Calculated properties

With DFT-PBEsol, we obtain for monoclinic In2B [C2, #5] a net magnetic moment μ of 0.00 μ_B/atom.
Calculations on orthorhombic K3P11 [Pbcn, #60] with diffusion Monte Carlo on cohesion (with LDA's fixed nodes, against r²SCAN+rVV10) yield a DMC correction to the cohesive energy of -0.18 eV per atom.